Nb2Ni (space group I4/mcm), (310) surface, no spin / r²SCAN / work function: 4.02 eV
orthorhombic magnesium titanium boride (MgTiB4) (space group No. 47), (101)-oriented surface / r²SCAN / work function: 4.08 eV
orthorhombic Co2NiPt intermetallic (space group No. 63), (021)-oriented surface / r²SCAN / work function: 4.61 eV
trigonal Mo2Tc intermetallic (space group No. 164), (11-20)-oriented surface / r2SCAN+rVV10 / work function: 4.75 eV
cubic nickel beryllium silicide (Ni2BeSi) (space group No. 225), (211)-oriented surface, non-spin-polarized / r²SCAN / work function: 4.75 eV
Nb4As3N (space group P63/mmc), (10-10) surface / r²SCAN / work function: 4.53 eV
tetragonal copper zinc sulfide (CuZnS2) (space group No. 122), (102)-oriented surface / r²SCAN / work function: 6.04 eV
cubic calcium platinum oxide (CaPt6O8) (space group No. 200), (211)-oriented surface / r²SCAN / work function: 5.28 eV